* B2 TiRu [Pm-3m]: GGA-PBEsol D(E) averaged from about 0.2 eV below to about 0.2 eV above E<sub>F</sub> 0.253 states/eV per atom, mean magnitude of the group velocity on the Fermi surface 7.357 10⁵ m/s, free-carrier plasma energy averaged over all directions 4.993 eV, directionally averaged resistivity–mean free path product 14.42 10⁻¹⁶ Ω m²
* gamma-titanium monoaluminide, -1% uniaxial deformation along [110]: GGA-PBEsol D(E) averaged from about 0.2 eV below to about 0.2 eV above E<sub>F</sub> 0.895 states/eV per atom, mean magnitude of the group velocity on the Fermi surface 3.755 10⁵ m/s, free-carrier plasma energy averaged over all directions 4.964 eV, directionally averaged resistivity–mean free path product 8.521 10⁻¹⁶ Ω m², strain energy 0.557 meV per atom, longitudinal stress in uniaxial tension (+) or compression (−) -1.058 GPa
* rock-salt lanthanum monophosphide [Fm-3m], 8 GPa: GGA-PBEsol D(E) averaged from about 0.2 eV below to about 0.2 eV above E<sub>F</sub> 0.151 states/eV per atom, mean magnitude of the group velocity on the Fermi surface 3.799 10⁵ m/s, G<sub>VRH</sub> 50.76 GPa, Young's modulus E in the Hill approximation 131.6 GPa, second-order elastic constant C<sub>11</sub> 253.2 GPa, second-order elastic constant C<sub>12</sub> 34.64 GPa
* NbIr3 [Pm-3m]: GGA-PBE D(E) averaged from about 0.2 eV below to about 0.2 eV above E<sub>F</sub> 0.401 states/eV per atom, mean magnitude of the group velocity on the Fermi surface 5.972 10⁵ m/s, G<sub>VRH</sub> 205.0 GPa, Young's modulus E in the Hill approximation 505.6 GPa, second-order elastic constant C<sub>11</sub> 521.5 GPa, second-order elastic constant C<sub>12</sub> 213.3 GPa
* WMoSi [F-43m]: PW91 D(E) averaged from about 0.2 eV below to about 0.2 eV above E<sub>F</sub> 0.712 states/eV per atom, mean magnitude of the group velocity on the Fermi surface 5.140 10⁵ m/s
* HfVWC2 [R3m]: PBE+rVV10L D(E) averaged from about 0.2 eV below to about 0.2 eV above E<sub>F</sub> 0.328 states/eV per atom
* AuCd-type MoPt: TPSS D(E) averaged from about 0.2 eV below to about 0.2 eV above E<sub>F</sub> 0.710 states/eV per atom, mean magnitude of the group velocity on the Fermi surface 3.840 10⁵ m/s
* AlB2-type yttrium diboride: GGA-PBE D(E) averaged from about 0.2 eV below to about 0.2 eV above E<sub>F</sub> 0.323 states/eV per atom, mean magnitude of the group velocity on the Fermi surface 6.044 10⁵ m/s
* beta-Sn [I41/amd], +2.4% biaxial strain in the (001) plane, other dimensions held: r²SCAN D(E) averaged from about 0.2 eV below to about 0.2 eV above E<sub>F</sub> 0.474 states/eV per atom, mean magnitude of the group velocity on the Fermi surface 13.05 10⁵ m/s, free-carrier plasma energy averaged over all directions 8.832 eV, basal-plane Drude plasma energy ħω_p 9.149 eV, bare c-axis plasma frequency ω<sub>p</sub>,c 8.162 eV, directionally averaged resistivity–mean free path product 8.898 10⁻¹⁶ Ω m²
* RuTi<sub>2</sub>C<sub>2</sub>N [P-3m1], at the lattice parameters of HfTi<sub>2</sub>C<sub>2</sub>N: GGA-PBEsol D(E) averaged from about 0.2 eV below to about 0.2 eV above E<sub>F</sub> 0.774 states/eV per atom, free-carrier plasma energy averaged over all directions 3.336 eV, basal-plane Drude plasma energy ħω_p 2.635 eV, bare c-axis plasma frequency ω<sub>p</sub>,c 4.415 eV, directionally averaged resistivity–mean free path product 11.80 10⁻¹⁶ Ω m², in-plane ρ<sub>0</sub> × λ (⊥ c) 18.80 10⁻¹⁶ Ω m²
* TaGa3 [I4/mmm], on the lattice of TaAl3: GGA-PBEsol D(E) averaged from about 0.2 eV below to about 0.2 eV above E<sub>F</sub> 0.215 states/eV per atom
* Mg3InC [Pm-3m]: PBEsol+SOC D(E) averaged from about 0.2 eV below to about 0.2 eV above E<sub>F</sub> 0.320 states/eV per atom
* Zr<sub>2</sub>TaNbN<sub>4</sub> [P-6m2]: r²SCAN D(E) averaged from about 0.2 eV below to about 0.2 eV above E<sub>F</sub> 0.382 states/eV per atom, G<sub>VRH</sub> 171.0 GPa, Young's modulus E in the Hill approximation 430.6 GPa, second-order elastic constant C<sub>11</sub> 552.9 GPa, second-order elastic constant C<sub>12</sub> 181.6 GPa, second-order elastic constant C<sub>13</sub> 152.6 GPa
* L10 PtZn, 7.5 GPa: r²SCAN D(E) averaged from about 0.2 eV below to about 0.2 eV above E<sub>F</sub> 0.198 states/eV per atom, mean magnitude of the group velocity on the Fermi surface 12.10 10⁵ m/s
* LaSe (lanthanum monoselenide) [Fm-3m], at the lattice parameters of LaS: r²SCAN D(E) averaged from about 0.2 eV below to about 0.2 eV above E<sub>F</sub> 0.525 states/eV per atom, mean magnitude of the group velocity on the Fermi surface 7.654 10⁵ m/s, G<sub>VRH</sub> 40.69 GPa, Young's modulus E in the Hill approximation 109.3 GPa, second-order elastic constant C<sub>11</sub> 285.1 GPa, second-order elastic constant C<sub>12</sub> 30.90 GPa
* TiN (titanium(III) nitride), 10 GPa: GGA-PBE D(E) averaged from about 0.2 eV below to about 0.2 eV above E<sub>F</sub> 0.408 states/eV per atom, mean magnitude of the group velocity on the Fermi surface 7.228 10⁵ m/s
* YB<sub>6</sub> (yttrium hexaboride) [Pm-3m]: r2SCAN+rVV10 D(E) averaged from about 0.2 eV below to about 0.2 eV above E<sub>F</sub> 0.116 states/eV per atom
* Y<sub>2</sub>C (yttrium hypocarbide) [R-3m]: r²SCAN D(E) averaged from about 0.2 eV below to about 0.2 eV above E<sub>F</sub> 0.778 states/eV per atom, mean magnitude of the group velocity on the Fermi surface 2.336 10⁵ m/s, free-carrier plasma energy averaged over all directions 2.325 eV, basal-plane Drude plasma energy ħω_p 2.666 eV, bare c-axis plasma frequency ω<sub>p</sub>,c 1.417 eV, directionally averaged resistivity–mean free path product 21.28 10⁻¹⁶ Ω m²
* TaHfN [P4/nmm]: r²SCAN D(E) averaged from about 0.2 eV below to about 0.2 eV above E<sub>F</sub> 0.415 states/eV per atom
* beta′-AuZn: LDA D(E) averaged from about 0.2 eV below to about 0.2 eV above E<sub>F</sub> 0.233 states/eV per atom, mean magnitude of the group velocity on the Fermi surface 15.28 10⁵ m/s
* A15 niobium stannide [Pm-3n]: WC D(E) averaged from about 0.2 eV below to about 0.2 eV above E<sub>F</sub> 1.444 states/eV per atom
* W2Ge3 [I4/mmm]: LAK D(E) averaged from about 0.2 eV below to about 0.2 eV above E<sub>F</sub> 0.472 states/eV per atom
* L12 AuCu<sub>3</sub> [Pm-3m]: GGA-PBE D(E) averaged from about 0.2 eV below to about 0.2 eV above E<sub>F</sub> 0.299 states/eV per atom
* AlTiCN [R3m]: GGA-PBEsol D(E) averaged from about 0.2 eV below to about 0.2 eV above E<sub>F</sub> 0.080 states/eV per atom, G<sub>VRH</sub> 165.6 GPa, Young's modulus E in the Hill approximation 406.6 GPa, second-order elastic constant C<sub>11</sub> 512.3 GPa, second-order elastic constant C<sub>12</sub> 131.2 GPa, second-order elastic constant C<sub>13</sub> 108.9 GPa